First-principles data

With DFT-r2SCAN, we obtain for Rb3ScTa2O8 (space group P-3m1, trigonal) a Rb 4p PDOS per atom integrated over occupied states of 6.0, a DOS-weighted average of E − E_VBM over occupied Rb 4p states of -8.80 eV, a Sc 3d PDOS per atom integrated over occupied states of 1.1, a DOS-weighted average of E − E_VBM over occupied Sc 3d states of -2.56 eV, a Ta 5d PDOS per atom integrated over occupied states of 2.6 and a DOS-weighted average of E − E_VBM over occupied Ta 5d states of -2.63 eV.
With DFT-r2SCAN, we obtain for NiAl2 (space group I4/mmm, tetragonal) a Ni 3d partial density of states at the Fermi level per eV per Ni atom of 0.35 and an Al 3p partial density of states at the Fermi level per eV per Al atom of 0.31.
With r2SCAN+U shifted to the HSE06 gap, we obtain for LiCoRuF6 (space group P-31c, trigonal) a computed onset energy in excess of the band gap E_g of 0.17 eV, an optical absorption edge at 10 μm⁻¹ (direct transitions only) of 4.32 eV, an α_dir(589 nm) of 0.00 per μm and an ideal PCE at 0.5 μm absorber thickness (direct transitions only) of 2.2 %.
Calculations on SrTiAsF (space group P4/nmm, tetragonal) with DFT-r2SCAN yield an imaginary dielectric function ε_2 (interband only) at 0.5 eV of 3.0, an imaginary dielectric function ε_2 (interband only) at 0.75 eV of 4.0, an imaginary dielectric function ε_2 (interband only) at 1 eV of 3.2, an imaginary dielectric function ε_2 (interband only) at 1.25 eV of 2.8, an imaginary dielectric function ε_2 (interband only) at 1.5 eV of 2.7 and an imaginary dielectric function ε_2 (interband only) at 2 eV of 6.4.
Calculations on Ta6NbAl (space group Pm-3, cubic) with DFT-r2SCAN yield a compression modulus of 192 GPa.
Calculations on SrCoF5 (space group C2/c, monoclinic) with DFT-HSE06 yield a computed E_g^dir of 4.37 eV.
With DFT-r2SCAN, we obtain for Li6IrO6 (space group R-3, rhombohedral) a NN Li–O separation of 1.93 angstrom and a NN Ir–O separation of 1.94 angstrom.
With DFT-r2SCAN, we obtain for CaPd4Pt2 (space group I4/mmm, tetragonal) a Pd quadrupolar coupling constant C_Q (absolute value) of 65.9 MHz and a highest Pd NQR frequency of 18.2 MHz.
Calculations on Gd4N2Se2S (space group C2/m, monoclinic) with DFT-r2SCAN yield a net magnetization of 0.00 Bohr magnetons per atom.
With r2SCAN+rVV10, we obtain for LaAtBr (space group Cmcm, orthorhombic) an average net Bader charge per La atom of 1.40 e, an average net Bader charge per At atom of -0.62 e and an average net Bader charge per Br atom of -0.78 e.
Calculations on LaErS3 (space group Pnma, orthorhombic) with DFT-r2SCAN yield an E(VB) − E(VB−1) of 0.00 eV.
Calculations on C18H16N4Pt (space group C2/c, monoclinic) with r2SCAN+rVV10 yield a distance to the convex hull of 189 meV atom⁻¹, an energy of cohesion of 5.16 eV per atom, a crystal density of 2.13 g/cm3 and a formation energy with SOC of 0.006 eV per atom.